{"compound": "TiSi2", "space_group": "Cmcm", "system": "randomly placed interstitial O atoms, 6.1 per 100 lattice sites, begun on the site that a later DFT search found, atoms at rest, averaged over directions", "method": "LDA + Kubo-Greenwood on PBEsol geometries", "remark": "not checked against measurements", "residual electrical resistivity [uOhm cm]": 127, "residual electrical resistivity normalized by defect concentration [μΩ cm per % of sites]": 21}
{"compound": "MFM capacitor at 0 V (ferroelectric: tetragonal P4mm PbZr0.5Ti0.5O3 (001), both electrodes: V (001))", "system": "17 cation planes thick, ending in (Zr,Ti)O2, ordered alloy, bcc V strained to fit the film, abrupt single-domain model", "method": "LDA on r2SCAN+rVV10 geometries", "remark": "not checked against measurements; the electrode is strained by up to 5.3%; carriers spilled into the film in r2SCAN+rVV10, so barriers and fields reflect a pinned band edge, not the interface", "normal component of the electric field within the film (negative if directed against the polarisation) [MV/cm]": -0.7}